Calculated properties

| Compound | Symmetry | Case | Theory | Remark | Principal ²⁷Al hyperfine coupling of smallest magnitude [MHz] | Principal ²⁷Al hyperfine coupling of second-largest magnitude [MHz] | Largest-magnitude principal component of A(²⁷Al) [MHz] |
|---|---|---|---|---|---|---|---|
| 2H-aluminium nitride | - | Pd replacing Al, charge -1, spin 1, about Cs symmetry, nucleus: Al with 4 N at 1.85 to 1.91 Å, 3.09 Å from the atom with the most spin, mean of 2 alike | hybrid DFT (HSE06) | the isotropic part lacks core polarization | -2.70 | -3.71 | -4.26 |
| alpha-aluminum(III) oxide | R3̄c, no. 167 | complex of Zr replacing Al and F replacing O, charge +1, spin 1/2, about C1 symmetry, nucleus: Al with 6 O at 1.83 to 1.98 Å, 3.56 Å from the atom with the most spin | hybrid DFT (HSE06) | the isotropic part lacks core polarization | 11.6 | 11.7 | 14.4 |